Calculated properties

We ran r2SCAN on AlCr4Mn [#123] and found that its net magnetic moment is 0.66 μB/atom.
When O4TiV [#1] is calculated with r2SCAN+U, the net magnetic moment is 0.17 μB/atom.
When Ag2InMn2S6 [#12] is calculated with r2SCAN, the net magnetic moment is 0.64 μB/atom.
When Rb2LiEuI6 [Fm-3m] is calculated with r2SCAN+rVV10, the net magnetic moment is 0.60 μB/atom.
When Cs4La3CeS8 [R-3m] is calculated with r2SCAN+rVV10, the net magnetic moment is 0.06 μB/atom.
We ran r2SCAN on FeIO6Pb [#149] and found that its net magnetic moment is 0.00 μB/atom.
We ran r2SCAN+U+rVV10 on Br8HgMn4 [#166] and found that its net magnetic moment is 1.54 μB/atom.
When Hf2FeIr [Fm-3m] is calculated with r2SCAN, the net magnetic moment is 0.26 μB/atom.
When Cl8CsFe2Y [#2] is calculated with r2SCAN+U+rVV10, the net magnetic moment is 0.00 μB/atom.
We ran r2SCAN on Na3PuS6Sc2 [#12] and found that its net magnetic moment is 0.00 μB/atom.
We ran r2SCAN on Cu2F8SnTl [#2] and found that its net magnetic moment is 0.08 μB/atom.
When YMnSn2 [Pbam] is calculated with r2SCAN, the net magnetic moment is 0.94 μB/atom.